{"compound": "RuCu2Al", "space_group": "Fm-3m, No. 225", "method": "MACE-MPA-0 (machine-learned potential)", "ΔEf [eV/atom]": -0.02}